Task: estimate the HSE06-D3(BJ)//r²SCAN+rVV10 result for the reaction [C6H6N]* + Ru(tmm)(CO)3 → [C6H6N]Ru(tmm)(CO)2* + CO (Ru(tmm)(CO)3 = tricarbonyl(trimethylenemethane)ruthenium) at a full inhibitor layer of aniline (bound by aniline → C6H6N* + H*; 1.7 per nm²) on unpassivated a-HfO<sub>2</sub> slab without adsorbates (supercell area of 1.19 nm²) (remark: not checked against measurements; one patch of a glass that a learned potential made).
Answer: adsorbed-product state energy with respect to the isolated reactants 0.89 eV and reaction energy between isolated reactants and isolated products 0.80 eV

Q: What does transition-state theory on r²SCAN+rVV10 give for the reaction Mo(CO)6 → Mo(CO)5* + CO* at a full inhibitor layer of pyrrole (bound by pyrrole → C4H4N* + ½ H2; 3.9 per nm²) on bare TiN(100) (1.78 nm² cell, gas at 10 Pa) (remark: not checked against measurements; from a constrained structure, not a true saddle; the inhibitors move aside, over an unknown barrier; with estimated vibrations)?
A: The log10 of the prefactor of the reaction from the adsorbed state in s⁻¹ at 250 °C is 13.1 and the common logarithm of the forward reaction rate coefficient (per second, from the adsorbed state) at 250 °C is -9.5.